{"compound": "La2ScPt4Al3", "space_group": "P-4m2", "system": "neutral Pt vacancy (site 3 of 3), 30-atom cell", "method": "DFT (r2SCAN)", "mean outward shift of the defect site's first shell of neighbours [Å]": 0.057, "largest shift of a host atom [Å]": 0.155}
{"compound": "ordered NbW0.5Mo0.5", "space_group": "#216", "system": "neutral vacancy on the Nb sublattice (V_{Nb}) (next to 4 Nb and 4 W), 32-atom cell", "method": "DFT (r2SCAN)", "mean outward shift of the defect site's first shell of neighbours [Å]": -0.076, "largest shift of a host atom [Å]": 0.133}
{"compound": "MgScPt", "space_group": "Pnma", "system": "neutral Sc-on-Mg antisite, 24-atom cell", "method": "DFT (r2SCAN)", "mean outward shift of the defect site's first shell of neighbours [Å]": 0.029, "largest shift of a host atom [Å]": 0.113}
{"compound": "NiPtFe", "space_group": "#99", "system": "neutral vacancy on the Pt sublattice (V_{Pt}) (next to 5 Fe and 8 Pt), 24-atom cell", "method": "DFT (r2SCAN)", "mean outward shift of the defect site's first shell of neighbours [Å]": -0.042, "largest shift of a host atom [Å]": 0.107}